HSE06 hybrid DFT gives CrPt (No. 51) (remark: not the ground state; doubtful) a density of states within about 0.2 eV of the Fermi level of 0.385 states/eV per atom and a mean Fermi velocity of 6.696 10⁵ m/s.
HSE06 hybrid DFT gives cubic UNi$_2$Sn a density of states within about 0.2 eV of the Fermi level of 0.314 states/eV per atom, a mean Fermi velocity of 2.796 10⁵ m/s, a shear modulus (Hill average) of 50.71 GPa, a Young's modulus (Hill average) of 134.8 GPa, an elastic constant C11 of 212.1 GPa and an elastic constant C12 of 91.09 GPa.